According to r2SCAN+rVV10, single-layer In2S3 with an α-In2Se3-type structure (at -2% biaxial strain, uniform polarization reversal at fixed lattice, starting with the fourfold metal below and sixfold above, s is the path length over all atoms) (remark: not checked against measurements) has a height of the middle anion above the metals' mean at s = 0.38 Å of 0.35 Å, a height of the middle anion above the metals' mean at s = 0.83 Å of 0.31 Å, a height of the middle anion above the metals' mean at s = 1.24 Å of 0.24 Å, a height of the middle anion above the metals' mean at s = 1.63 Å of 0.16 Å, a height of the middle anion above the metals' mean at s = 1.99 Å of 0.08 Å and a height of the middle anion above the metals' mean at s = 2.39 Å of 0.00 Å.